[optPBE-vdW] C15 LaRu2 (#227): D(E) averaged from about 0.2 eV below to about 0.2 eV above EF = 1.488 states/eV per atom
[DFT-r2SCAN] orthorhombic Ru3Al5 (#38), on the lattice of Ag3Al5: D(E) averaged from about 0.2 eV below to about 0.2 eV above EF = 0.701 states/eV per atom
[DFT-PBEsol] orthorhombic Mg4YSc3Ir2 (#38), -2.25% biaxial strain in the (010) plane: D(E) averaged from about 0.2 eV below to about 0.2 eV above EF = 0.537 states/eV per atom, total energy per atom referenced to zero strain = 5.044 meV/atom, ⟨σ∥⟩ (tension positive) = -1.898 GPa
[AM05] tetragonal SrAuIn2Ge (#107): D(E) averaged from about 0.2 eV below to about 0.2 eV above EF = 0.268 states/eV per atom
[DFT-PBEsol] YPt2Cu (I4/mmm): D(E) averaged from about 0.2 eV below to about 0.2 eV above EF = 0.321 states/eV per atom, average vF = 6.530 10⁵ m/s, Voigt–Reuss–Hill shear modulus = 54.77 GPa, Young's modulus E in the Hill approximation = 147.5 GPa, second-order elastic constant C11 = 199.1 GPa, second-order elastic constant C12 = 139.1 GPa
[HISS] cubic ScNi4Zn (#216): D(E) averaged from about 0.2 eV below to about 0.2 eV above EF = 0.366 states/eV per atom
[TASK] cubic AgMgBi (#216), at 3 GPa: D(E) averaged from about 0.2 eV below to about 0.2 eV above EF = 0.090 states/eV per atom
[DFT-HSE06] hexagonal close-packed nickel, +4.5% shear strain between [1-100] and [11-20] (remark: doubtful: the cell isn't fully relaxed): D(E) averaged from about 0.2 eV below to about 0.2 eV above EF = 0.366 states/eV per atom, spin polarization P close to the Fermi level = -41.38 %, largest local magnetic moment (spin contribution) = 0.960 μB, total energy per atom referenced to zero strain = 48.51 meV/atom, shear stress = 11.58 GPa [experiment: unstrained Ni (fcc, Fm-3m): ordered moment = 0.6 μB (for Ni, 0 K, neutron diffraction)]
[OFR2] NbMo3CN3 (P3m1): D(E) averaged from about 0.2 eV below to about 0.2 eV above EF = 0.324 states/eV per atom
[r2SCAN+rVV10] SnTe (Pnma), -3% biaxial strain in the (100) plane, other dimensions held: D(E) averaged from about 0.2 eV below to about 0.2 eV above EF = 0.055 states/eV per atom, total energy per atom referenced to zero strain = 14.47 meV/atom, ⟨σ∥⟩ (tension positive) = -2.461 GPa
[vdW-DF-cx] orthorhombic dititanium nitride (Ti2N) (#58), on the lattice of Zr2N: D(E) averaged from about 0.2 eV below to about 0.2 eV above EF = 0.666 states/eV per atom
[DFT (LDA)] monoclinic PdAuZn (#8), -2.25% biaxial strain in the (001) plane, other dimensions held: D(E) averaged from about 0.2 eV below to about 0.2 eV above EF = 0.201 states/eV per atom, total energy per atom referenced to zero strain = 20.82 meV/atom, ⟨σ∥⟩ (tension positive) = -10.93 GPa
[PBEsol+U] rhombohedral SrNi3 (#166): D(E) averaged from about 0.2 eV below to about 0.2 eV above EF = 0.993 states/eV per atom, average vF = 2.694 10⁵ m/s
[HSEsol] hexagonal ZrPt2Ga (#194): D(E) averaged from about 0.2 eV below to about 0.2 eV above EF = 0.366 states/eV per atom
[DFT (LDA)] tetragonal Zr2TaIn (#123): D(E) averaged from about 0.2 eV below to about 0.2 eV above EF = 0.963 states/eV per atom, average vF = 3.560 10⁵ m/s
[DFT (LDA)] CuIn2 (Fm-3m): D(E) averaged from about 0.2 eV below to about 0.2 eV above EF = 0.321 states/eV per atom, average vF = 12.96 10⁵ m/s
[DFT-PBEsol] orthorhombic Ti2BN (#63): D(E) averaged from about 0.2 eV below to about 0.2 eV above EF = 0.360 states/eV per atom
[mBEEF] hexagonal lithium borocarbide (LiBC) (#187): D(E) averaged from about 0.2 eV below to about 0.2 eV above EF = 0.039 states/eV per atom
[v2-sregTM] Sr3CuAg2As3 (R32), -3% biaxial strain in the (10-10) plane: D(E) averaged from about 0.2 eV below to about 0.2 eV above EF = 0.173 states/eV per atom
[DFT-PBEsol] W3In (Pm-3n): D(E) averaged from about 0.2 eV below to about 0.2 eV above EF = 0.434 states/eV per atom, Voigt–Reuss–Hill shear modulus = 114.4 GPa, Young's modulus E in the Hill approximation = 298.7 GPa, second-order elastic constant C11 = 490.3 GPa, second-order elastic constant C12 = 139.1 GPa, second-order elastic constant C44 = 85.25 GPa
[DFT-HSE06] tetragonal Ag2MnPbSe4 (#121): D(E) averaged from about 0.2 eV below to about 0.2 eV above EF = 0.026 states/eV per atom, spin polarization P close to the Fermi level = 78.40 %, largest local magnetic moment (spin contribution) = 4.551 μB
[DFT-PBEsol] trigonal TaW2Mo2C5 (#156): D(E) averaged from about 0.2 eV below to about 0.2 eV above EF = 0.279 states/eV per atom, Voigt–Reuss–Hill shear modulus = 240.1 GPa, Young's modulus E in the Hill approximation = 592.5 GPa, second-order elastic constant C11 = 638.6 GPa, second-order elastic constant C12 = 241.3 GPa, second-order elastic constant C13 = 175.5 GPa
[DFT-r2SCAN] tetragonal ordered Hf0.5Zr0.5Au (#99): D(E) averaged from about 0.2 eV below to about 0.2 eV above EF = 0.488 states/eV per atom, average vF = 4.816 10⁵ m/s
[optB88-vdW] rhombohedral LaPdCuZn (#160), -1.2% biaxial strain in the (11-20) plane: D(E) averaged from about 0.2 eV below to about 0.2 eV above EF = 0.565 states/eV per atom, average vF = 5.202 10⁵ m/s, total energy per atom referenced to zero strain = 2.271 meV/atom, ⟨σ∥⟩ (tension positive) = -1.434 GPa
[r2SCAN-L] tetragonal ZnPd5As (#123), on the lattice of MgPd5As: D(E) averaged from about 0.2 eV below to about 0.2 eV above EF = 0.418 states/eV per atom
[DFT (LDA)] MoSi2-type Ti2Pd (I4/mmm), +1.5% biaxial strain in the (110) plane: D(E) averaged from about 0.2 eV below to about 0.2 eV above EF = 0.632 states/eV per atom, average vF = 4.082 10⁵ m/s, total energy per atom referenced to zero strain = 5.776 meV/atom, ⟨σ∥⟩ (tension positive) = 3.806 GPa
[optB86b-vdW] NbMnRu2 (P4/mmm): D(E) averaged from about 0.2 eV below to about 0.2 eV above EF = 0.566 states/eV per atom, average vF = 3.761 10⁵ m/s, spin polarization P close to the Fermi level = 43.80 %, largest local magnetic moment (spin contribution) = 3.279 μB
[LDA (VWN)] BaPdNiGa (R3m): D(E) averaged from about 0.2 eV below to about 0.2 eV above EF = 0.535 states/eV per atom, average vF = 4.315 10⁵ m/s
[DFT-PBEsol] tetragonal CdSnSe2 (#123): D(E) averaged from about 0.2 eV below to about 0.2 eV above EF = 0.190 states/eV per atom, average vF = 7.547 10⁵ m/s
[TASK] trigonal Be2PbS3 (#164): D(E) averaged from about 0.2 eV below to about 0.2 eV above EF = 0.034 states/eV per atom
[DFT-HSE06] monoclinic WTlOBr4 (#12), +1.6% biaxial strain in the (100) plane: D(E) averaged from about 0.2 eV below to about 0.2 eV above EF = 0.510 states/eV per atom
[LDA+SOC] hexagonal Sc3AuIn2Al3 (#189): D(E) averaged from about 0.2 eV below to about 0.2 eV above EF = 0.458 states/eV per atom